First-principles data

According to LAK on r²SCAN geometries, an O atom (bonded to 3 In and 1 Ga; to 2 In and 1 Ga without the defect; 3.66 Å from the defect) at interstitial H (charge -1; as a hydroxyl; nearest metals In at 2.4 Å, Zn at 2.5 Å, Ga at 2.6 Å, Zn at 2.9 Å and In at 3.0 Å) in amorphous form of InGaZnO4 (remark: such values missed their lab check; a learned potential made the glass; the structure isn't a minimum in HSE06; it may ionize in a larger cell; metals trap two of the electrons, and in HSE06 such forms are almost never as stable as charge +1) has a quadrupole coupling C_Q of ¹⁷O of 2.05 MHz.